First-principles data

crystal & symmetry & case & method & result \\
\hline
Al2Te2S3 & C2/m & - & rev-vdW-DF2 & VRH shear modulus G 12.41 GPa; E$_{Hill}$ 31.28 GPa; ν$_{VRH}$ 0.260 \\
Mn$_{2}$O$_{7}$V$_{2}$ & P-1, triclinic & neutral vanadium on the manganese site, 66-atom host supercell & MS-PBEl & calculated gap between the highest occupied and lowest unoccupied levels 0.164 eV \\